First-principles data

Tl₂Sb₂OF₁₀ (P2/c) / r2SCAN / Tl 6s orbital occupancy per atom 1.9 / occupied Tl 6s band centre relative to the VBM -0.95 eV / Tl 6p orbital occupancy per atom 0.3 / occupied Tl 6p band centre relative to the VBM -2.97 eV / Sb 5s orbital occupancy per atom 0.6 / occupied Sb 5s band centre relative to the VBM -7.92 eV
Na₂BePH (P2₁/m) / r2SCAN / P 3p orbital occupancy per atom 4.2 / occupied P 3p band centre relative to the VBM -1.22 eV / H 1s orbital occupancy per atom 1.2 / occupied H 1s band centre relative to the VBM -4.05 eV
Rb₂EuP₄O₁₂ (I4̄) / r2SCAN / P 3p orbital occupancy per atom 0.8 / occupied P 3p band centre relative to the VBM -9.20 eV / O 2p orbital occupancy per atom 4.6 / occupied O 2p band centre relative to the VBM -7.56 eV
CuHg₂TeO₆ (C2/m) / r2SCAN+U / Te 5p orbital occupancy per atom 1.3 / occupied Te 5p band centre relative to the VBM -5.77 eV / O 2p orbital occupancy per atom 5.1 / occupied O 2p band centre relative to the VBM -2.91 eV
SrIn₃Bi₃ (P2₁/m) / r2SCAN+rVV10 / In 5s orbital occupancy per atom 1.4 / occupied In 5s band center relative to the Fermi level -4.72 eV / In 5p orbital occupancy per atom 1.8 / Bi 6s orbital occupancy per atom 1.8 / occupied Bi 6s band center relative to the Fermi level -10.92 eV / Bi 6p orbital occupancy per atom 3.4
La2MoO6 (I-42m) / r2SCAN / O 2p orbital occupancy per atom 4.7 / occupied O 2p band centre relative to the VBM -1.64 eV
Ca₂Mg₃Zn (P6₃/mmc) / r2SCAN / Zn 3d orbital occupancy per atom 10 / occupied Zn 3d band center relative to the Fermi level -7.12 eV
Ba₂Mg₅Zn₃ (Ibam) / r2SCAN / Ba 5p orbital occupancy per atom 6.0 / occupied Ba 5p band center relative to the Fermi level -13.90 eV / Zn 3d orbital occupancy per atom 10 / occupied Zn 3d band center relative to the Fermi level -7.27 eV